DFT (r2SCAN) gives orthorhombic HfZrNi (Fmmm) a ħω_p (intraband, unscreened) of 2.68 eV, a minimum Drude plasma frequency over polarization directions of 2.61 eV, a lowest plasmon frequency of 16.60 eV, a plasmonic quality factor −ε1/ε2 at 633 nm of 0.37, a solar absorptance of an opaque sample of 34 % and a daylight transmittance of a 10 nm film of 22 %.
DFT (r2SCAN) predicts that tetragonal Y4Sc (I4/mmm) has a ħω_p (intraband, unscreened) of 2.75 eV, a minimum Drude plasma frequency over polarization directions of 1.28 eV, a lowest plasmon frequency of 12.46 eV, a plasmonic quality factor −ε1/ε2 at 633 nm of 0.07, a solar absorptance of an opaque sample of 47 % and a daylight transmittance of a 10 nm film of 32 %.
r2SCAN+rVV10 gives tetragonal RbMnSe2 (I-4m2) a ħω_p (intraband, unscreened) of 2.33 eV, a minimum Drude plasma frequency over polarization directions of 1.30 eV, a lowest plasmon frequency of 1.54 eV, an optical transparency window width ΔE above the plasmon of 1.10 eV, a solar absorptance of an opaque sample of 71 % and a daylight transmittance of a 10 nm film of 94 %.
DFT (r2SCAN) predicts that tetragonal NiCu5Zn2 (P4/mmm) has a ħω_p (intraband, unscreened) of 7.51 eV, a minimum Drude plasma frequency over polarization directions of 7.15 eV, a lowest plasmon frequency of 10.63 eV, a plasmonic quality factor −ε1/ε2 at 633 nm of 1.3, a solar absorptance of an opaque sample of 23 % and a daylight transmittance of a 10 nm film of 34 %.
DFT (r2SCAN) gives monoclinic LaAg2Sn2 (C2/m) a ħω_p (intraband, unscreened) of 3.71 eV, a minimum Drude plasma frequency over polarization directions of 2.98 eV, a lowest plasmon frequency of 12.13 eV, a solar absorptance of an opaque sample of 44 %, a daylight transmittance of a 10 nm film of 23 % and a hyperbolic bandwidth of 0.00 eV.
DFT (r2SCAN) gives Au2AgIn (Fm-3m) a ħω_p (intraband, unscreened) of 8.49 eV, a plasmonic quality factor −ε1/ε2 at 633 nm of 0.79, a solar absorptance of an opaque sample of 20 %, a daylight transmittance of a 10 nm film of 25 % and a mean imaginary part of the interband dielectric function from 800 to 2500 nm of 24.
DFT (r2SCAN) gives hexagonal Pd8Se (P-62m) a ħω_p (intraband, unscreened) of 2.91 eV, a minimum Drude plasma frequency over polarization directions of 2.21 eV, a plasmonic quality factor −ε1/ε2 at 633 nm of 0.57, a solar absorptance of an opaque sample of 30 %, a daylight transmittance of a 10 nm film of 22 % and a hyperbolic bandwidth of 0.00 eV.
DFT (r2SCAN) gives BaZn2In2 (P4/nmm) a ħω_p (intraband, unscreened) of 5.30 eV, a minimum Drude plasma frequency over polarization directions of 4.75 eV, a lowest plasmon frequency of 10.42 eV, a plasmonic quality factor −ε1/ε2 at 633 nm of 0.23, a solar absorptance of an opaque sample of 38 % and a daylight transmittance of a 10 nm film of 27 %.
DFT (r2SCAN) predicts that Ag3Zn2Al3 (P-1) has a ħω_p (intraband, unscreened) of 7.12 eV, a minimum Drude plasma frequency over polarization directions of 6.30 eV, a lowest plasmon frequency of 13.09 eV, a plasmonic quality factor −ε1/ε2 at 633 nm of 1.3, a solar absorptance of an opaque sample of 19 % and a daylight transmittance of a 10 nm film of 21 %.
DFT (r2SCAN) gives orthorhombic YMg4Ir (Pmma) a ħω_p (intraband, unscreened) of 3.61 eV, a minimum Drude plasma frequency over polarization directions of 2.42 eV, a lowest plasmon frequency of 12.04 eV, a plasmonic quality factor −ε1/ε2 at 633 nm of 0.72, a solar absorptance of an opaque sample of 36 % and a daylight transmittance of a 10 nm film of 34 %.
DFT (r2SCAN) gives Y2MgAg3 (P-3m1) a ħω_p (intraband, unscreened) of 3.61 eV, a minimum Drude plasma frequency over polarization directions of 3.47 eV, a lowest plasmon frequency of 11.47 eV, a plasmonic quality factor −ε1/ε2 at 633 nm of 0.71, a solar absorptance of an opaque sample of 35 % and a daylight transmittance of a 10 nm film of 49 %.
DFT (r2SCAN) gives tetragonal Pd9AgZn2 (P4/mmm) a ħω_p (intraband, unscreened) of 5.10 eV, a minimum Drude plasma frequency over polarization directions of 4.99 eV, a plasmonic quality factor −ε1/ε2 at 633 nm of 0.58, a solar absorptance of an opaque sample of 29 %, a daylight transmittance of a 10 nm film of 26 % and a hyperbolic bandwidth of 0.00 eV.
DFT (r2SCAN) gives orthorhombic Zr3PtC (Imma) a ħω_p (intraband, unscreened) of 2.64 eV, a minimum Drude plasma frequency over polarization directions of 2.45 eV, a lowest plasmon frequency of 15.25 eV, a solar absorptance of an opaque sample of 51 %, a daylight transmittance of a 10 nm film of 30 % and a hyperbolic bandwidth of 0.00 eV.
DFT (r2SCAN) predicts that monoclinic Zn2Ga3Al4 (C2/m) has a ħω_p (intraband, unscreened) of 10.73 eV, a minimum Drude plasma frequency over polarization directions of 10.35 eV, a lowest plasmon frequency of 14.74 eV, a plasmonic quality factor −ε1/ε2 at 633 nm of 1.8, a solar absorptance of an opaque sample of 9 % and a daylight transmittance of a 10 nm film of 7 %.
DFT (r2SCAN) gives CaAuAl6 (P4/mmm) a ħω_p (intraband, unscreened) of 4.22 eV, a minimum Drude plasma frequency over polarization directions of 3.65 eV, a lowest plasmon frequency of 13.38 eV, a solar absorptance of an opaque sample of 41 %, a daylight transmittance of a 10 nm film of 14 % and a hyperbolic bandwidth of 0.00 eV.
DFT (r2SCAN) gives CuAg2Au2Zn (Pmc21) a ħω_p (intraband, unscreened) of 6.43 eV, a minimum Drude plasma frequency over polarization directions of 6.32 eV, a plasmonic quality factor −ε1/ε2 at 633 nm of 3.1, a solar absorptance of an opaque sample of 18 %, a daylight transmittance of a 10 nm film of 45 % and a hyperbolic bandwidth of 0.00 eV.